Task: estimate the DFT (r2SCAN) result for tetragonal Hf$_{2}$InZr [No. 123].
Answer: Im ε$_{inter}$ at ħω = 0.5 eV 55, Im ε$_{inter}$ at ħω = 0.75 eV 58, Im ε$_{inter}$ at ħω = 1 eV 59, Im ε$_{inter}$ at ħω = 1.25 eV 39, Im ε$_{inter}$ at ħω = 1.5 eV 30 and Im ε$_{inter}$ at ħω = 2 eV 21

Q: What does DFT (r2SCAN) give for cubic Al$_{18}$Mg$_{3}$W$_{2}$ [No. 227]?
A: The Im ε$_{inter}$ at ħω = 0.5 eV is 114, the Im ε$_{inter}$ at ħω = 0.75 eV is 69, the Im ε$_{inter}$ at ħω = 1 eV is 52, the Im ε$_{inter}$ at ħω = 1.25 eV is 59, the Im ε$_{inter}$ at ħω = 1.5 eV is 55 and the Im ε$_{inter}$ at ħω = 2 eV is 40.

Task: estimate the DFT (r2SCAN) result for tetragonal AlCa$_{2}$In$_{8}$ [No. 123].
Answer: Im ε$_{inter}$ at ħω = 0.5 eV 161, Im ε$_{inter}$ at ħω = 0.75 eV 81, Im ε$_{inter}$ at ħω = 1 eV 50, Im ε$_{inter}$ at ħω = 1.25 eV 36, Im ε$_{inter}$ at ħω = 1.5 eV 30 and Im ε$_{inter}$ at ħω = 2 eV 17

Q: What does DFT (r2SCAN) give for La2Pt3Sb [Fmmm]?
A: The Im ε$_{inter}$ at ħω = 3 eV is 13 and the Im ε$_{inter}$ at ħω = 5 eV is 8.9.

Q: What does DFT (r2SCAN) give for monoclinic Al$_{2}$GaSr$_{2}$ [No. 12]?
A: The Im ε$_{inter}$ at ħω = 3 eV is 11 and the Im ε$_{inter}$ at ħω = 5 eV is 5.1.

Task: estimate the DFT (r2SCAN) result for tetragonal Ag$_{4}$AuSc$_{5}$ [No. 123].
Answer: Im ε$_{inter}$ at ħω = 0.5 eV 70, Im ε$_{inter}$ at ħω = 0.75 eV 18, Im ε$_{inter}$ at ħω = 1 eV 7.7, Im ε$_{inter}$ at ħω = 1.25 eV 7.1, Im ε$_{inter}$ at ħω = 1.5 eV 7.0 and Im ε$_{inter}$ at ħω = 2 eV 5.5

Q: What does DFT (r2SCAN) give for Ca2ZnGa2 [C2/m]?
A: The Im ε$_{inter}$ at ħω = 3 eV is 10 and the Im ε$_{inter}$ at ħω = 5 eV is 5.2.

Q: What does DFT (r2SCAN) give for tetragonal CuGa$_{5}$Sc [No. 123]?
A: The Im ε$_{inter}$ at ħω = 0.5 eV is 76, the Im ε$_{inter}$ at ħω = 0.75 eV is 57, the Im ε$_{inter}$ at ħω = 1 eV is 45, the Im ε$_{inter}$ at ħω = 1.25 eV is 30, the Im ε$_{inter}$ at ħω = 1.5 eV is 31 and the Im ε$_{inter}$ at ħω = 2 eV is 31.

Task: estimate the DFT (r2SCAN) result for cubic Li$_{3}$Tl [No. 225].
Answer: Im ε$_{inter}$ at ħω = 0.5 eV 31, Im ε$_{inter}$ at ħω = 0.75 eV 31, Im ε$_{inter}$ at ħω = 1 eV 18, Im ε$_{inter}$ at ħω = 1.25 eV 6.9, Im ε$_{inter}$ at ħω = 1.5 eV 3.7 and Im ε$_{inter}$ at ħω = 2 eV 1.6

Task: estimate the DFT (r2SCAN) result for monoclinic AgAuPt [No. 12].
Answer: Im ε$_{inter}$ at ħω = 0.5 eV 49, Im ε$_{inter}$ at ħω = 0.75 eV 33, Im ε$_{inter}$ at ħω = 1 eV 27, Im ε$_{inter}$ at ħω = 1.25 eV 22, Im ε$_{inter}$ at ħω = 1.5 eV 21 and Im ε$_{inter}$ at ħω = 2 eV 19

Q: What does DFT (r2SCAN) give for tetragonal BiTl$_{8}$ [No. 139]?
A: The Im ε$_{inter}$ at ħω = 3 eV is 8.6 and the Im ε$_{inter}$ at ħω = 5 eV is 3.8.

Q: What does r2SCAN+rVV10 give for rhombohedral Bi$_{2}$PtTe [No. 166]?
A: The Im ε$_{inter}$ at ħω = 0.5 eV is 70, the Im ε$_{inter}$ at ħω = 0.75 eV is 31, the Im ε$_{inter}$ at ħω = 1 eV is 39, the Im ε$_{inter}$ at ħω = 1.25 eV is 40, the Im ε$_{inter}$ at ħω = 1.5 eV is 45 and the Im ε$_{inter}$ at ħω = 2 eV is 19.

Task: estimate the DFT (r2SCAN) result for monoclinic BiHfNb [No. 12].
Answer: Im ε$_{inter}$ at ħω = 3 eV 17 and Im ε$_{inter}$ at ħω = 5 eV 12

Task: estimate the DFT (r2SCAN) result for LiPdAu2O4 [C2/m].
Answer: Im ε$_{inter}$ at ħω = 0.5 eV 7.3, Im ε$_{inter}$ at ħω = 0.75 eV 5.6, Im ε$_{inter}$ at ħω = 1 eV 6.4, Im ε$_{inter}$ at ħω = 1.25 eV 7.6, Im ε$_{inter}$ at ħω = 1.5 eV 5.4 and Im ε$_{inter}$ at ħω = 2 eV 7.1

Task: estimate the DFT (r2SCAN) result for tetragonal ordered ZrSiTe$_{0.5}$S$_{0.5}$ [No. 99].
Answer: Im ε$_{inter}$ at ħω = 3 eV 12 and Im ε$_{inter}$ at ħω = 5 eV 13

Q: What does DFT (r2SCAN) give for rhombohedral ordered Ba$_{0.5}$Ca$_{0.5}$Ag$_{2}$In [No. 166]?
A: The Im ε$_{inter}$ at ħω = 3 eV is 5.2 and the Im ε$_{inter}$ at ħω = 5 eV is 4.2.